Simulation summary

According to rev-vdW-DF2, O on S's site beside O on S's site in the same plane in free-standing monolayer 2H-MoS2 (remark: not checked against measurements) has a formation energy when neutral (from O2 gas and α-S) of -2.71 eV.

At the HSE06 level, C on S's site in free-standing monolayer 2H-WS2 (remark: a lower bound, as the guest's own compounds aren't counted; not checked against measurements) shows a formation energy when neutral (W-rich, with C from graphite) of 2.59 eV and a formation energy when neutral (S-rich, with C from graphite) of 3.96 eV.

According to r2SCAN+rVV10, the V-on-W substitutional defect in freestanding 1L-WSe$_{2}$ (2H, biaxial strain ε = +4%) (remark: a lower bound, as the guest's own compounds aren't counted; not checked against measurements) has a formation energy when neutral (W-rich, with V from bcc V) of -0.51 eV and a formation energy when neutral (Se-rich, with V from bcc V) of -1.99 eV.

According to rev-vdW-DF2, Sn on B's site beside Cl on N's site in free-standing monolayer h-BN (remark: depends on the cell's size; not checked against measurements) has a formation energy when neutral (from α-Sn, Cl2 gas, α-B and N2 gas) of 6.55 eV.